monoclinic hafnium dioxide in P21/c, Cu interstitial defect paired with a Si atom occupying a Hf lattice site | r²SCAN | binding energy of the complex (Si_Hf^• + Cu_i^•• -> (Si_Hf–Cu_i)^•••, energy cost of separating the pair): 1.38 eV | binding energy of the complex (Si_Hf^× + Cu_i^•• -> (Si_Hf–Cu_i)^••, energy cost of separating the pair): 1.11 eV | binding energy of the complex (Si_Hf^× + Cu_i^• -> (Si_Hf–Cu_i)^•, energy cost of separating the pair): 1.03 eV | binding energy of the complex (Si_Hf′ + Cu_i^• -> (Si_Hf–Cu_i)^×, energy cost of separating the pair): 1.63 eV